First-principles data

BEEF-vdW gives a (11$\bar{2}$0)-oriented surface of CaAuAs (P$\bar{6}$m2) (6.5 Å film) (remark: doubtful) a vacuum work function of 4.00 eV. DFT (LDA) gives a (11$\bar{2}$0)-oriented surface of ordered Cs$_{0.5}$Rb$_{0.5}$CdP (P$\bar{3}$m1) (11.0 Å film) (remark: doubtful: it includes the strain energy of another functional's geometry) a surface energy γ of 0.49 J/m2. DFT (PBEsol) gives a neutral S vacancy defect (site 2 of 2) in Y$_8$SiSe$_3$S$_4$ (R$\bar{3}$m) (32-atom cell, from the pure elements) a defect formation enthalpy ΔH$_f$ of 4.55 eV. hybrid DFT (HSE06) gives a neutral Sc vacancy (site 2 of 2) in Sc8GeAs5 (I-4) (28-atom cell) a N(E) within ~0.4 eV of E$_F$ of 0.647 states/eV per atom. hybrid DFT (HSE06) gives a neutral In-on-Al antisite in ordered In$_{0.5}$Al$_{0.5}$As$_{0.5}$Sb$_{0.5}$ (P3m1) (36-atom cell) a computed largest gap near E$_F$ of 0.562 eV and a computed electronic gap between occupied and empty levels of 0.562 eV. LDA (VWN) predicts that a Ta dopant on a Nb site (site 1 of 2) in ordered Nb$_2$W$_{2.5}$Mo$_{0.5}$ (P4/mmm) (25% Ta) has a N(E) within ~0.4 eV of E$_F$ of 0.580 states/eV per atom. BEEF-vdW predicts that Sc substituting for Ni in Ni2SiO4 (Fd-3m) (1 in 16) has a total magnetic moment per cell of 29 Bohr magnetons and a largest atomic spin magnetic moment of 1.567 Bohr magnetons. hybrid DFT (HSE06) predicts that a Se dopant on a P site (site 2 of 5) in B$_6$P$_5$As (Cm) (1 in 10) (remark: doubtful: it includes the strain energy of another functional's geometry) has a substitution energy E$_{sub}$ of 2.61 eV. DFT (r2SCAN) gives a Si dopant on an Al site in ordered Ga$_{0.5}$Al$_{0.5}$BAs$_2$ (Amm2) (1 in 4) a substitution energy E$_{sub}$ of 1.62 eV. hybrid DFT (HSE06) predicts that a (110)-oriented surface of Cd$_2$OSe (I$\bar{4}$2d) (3.9 Å film) has a computed minimum direct band gap of 2.888 eV. DFT (PBEsol) gives LaY$_2$Fe$_4$Ni$_5$ (C2) a net magnetization of 0.78 μ_B/atom. r2SCAN+D3(BJ) predicts that a Ru dopant on a vanadium site in zircon-type lutetium orthovanadate (1 in 6) has a substitution energy E$_{sub}$ of 7.51 eV. DFT (r2SCAN) predicts that PdPt$_5$Ge$_3$ (Amm2) has a Θ$_D$ (elastic) of 216.8 K. DFT (r2SCAN) gives Hf3Ir2Cu (P2/m) a crystallographic density D$_x$ of 15.93 g/cm³, an average nearest-neighbor distance of 2.797 Å and a mean Hf–neighbor distance (8 nearest neighbors) of 2.810 Å. rVV10 predicts that a 2D sheet of AsNbO$_4$ (P$\bar{1}$) (1 layer) has a heat of formation of -2.11 eV atom⁻¹. DFT (r2SCAN) predicts that a (100)-oriented surface of Pd$_8$Au$_2$Te (C2/m) (13.7 Å film) has an average nearest-neighbor distance of 2.720 Å, a separation of the film's two opposite outermost atomic planes of 12.89 Å and a separation of the closest pair of atoms of 2.631 Å. DFT (PBEsol) predicts that Cu$_2$CdSnSSe$_3$ (Cm) has a V/N of 23.2 Å³ per atom. rVV10 gives ordered W$_{0.2}$Mo$_{0.8}$Se$_2$ (Cm) a V/N of 21.3 Å³ per atom. r2SCAN0 predicts that a neutral As vacancy defect (site 3 of 5) in In$_2$Ga$_4$PAs$_5$ (Cm) (36-atom cell) (remark: doubtful) has a total magnetic moment per cell of 0.500 Bohr magnetons and a largest atomic spin magnetic moment of 0.084 Bohr magnetons. DFT (r2SCAN) predicts that Fe$_3$PtNi$_4$ (Cmmm) has a heat of formation of -0.16 eV atom⁻¹. DFT (r2SCAN) predicts that IrSn (Cmcm) has a N(E) within ~0.4 eV of E$_F$ of 0.400 states/eV per atom. DFT (LDA) predicts that a neutral Ge-on-Si antisite (site 3 of 4) in Si2CGe (Pmc21) (32-atom cell) has a N(E) within ~0.4 eV of E$_F$ of 0.088 states/eV per atom. DFT (PBEsol) gives a (100)-oriented surface of Ag2CuSnSe4 (I-4) (8.8 Å film) a surface energy γ of 0.50 J/m2. SevenNet-l3i5 (machine-learned potential) predicts that Y$_3$Pd$_2$Mg (P4/mmm) has an elastic stiffness c44 of 14.10 GPa, a ν$_{VRH}$ of 0.380, a polycrystalline longitudinal sound velocity of 3.732 km s⁻¹, an aggregate shear-wave velocity V$_S$ of 1.645 km s⁻¹ and a Θ$_D$ (elastic) of 192.8 K.